| compound | system | method | remark | harmonic wavenumber [cm-1] |
|---|---|---|---|---|
| hydroxylated (101) face of α-cristobalite SiO₂ with 4.9 OH nm⁻² present as single silanols | gain peak (mostly the antisymmetric deformation of CH3 bonded to N) in the infrared difference spectrum (after less before, reacting groups only, field normal to the surface, 20 cm-1 line width) of the step Zr-O-H* + Hf(NMe2)4 → Zr-O-Hf(NMe2)3* + HNMe2 (earlier: ZrCl4 binds at O-H and loses Cl as HCl, then H2O replaces the grafted group's Cl with OH, releasing HCl (three times)), 1.6 nm² cell | r2SCAN+rVV10 | such values missed their lab check in r2SCAN+rVV10; the product may have lower forms | 1475 |